{"formula": "BaZnGeO", "sg": "P4/nmm", "xc": "r2SCAN+rVV10", "magnetic moment [μB per atom]": 0.00}
{"formula": "MnTi3O6", "sg": "P1", "xc": "r2SCAN+U", "formation energy [eV per atom]": -2.98}
{"formula": "tetragonal TiP2", "sg": "I4/mcm", "xc": "r²SCAN", "volume [Å³ per atom]": 15.1}
{"formula": "monoclinic K2Ra2BaO4", "sg": "Cm", "xc": "HSE", "calculated band gap [eV]": 2.27}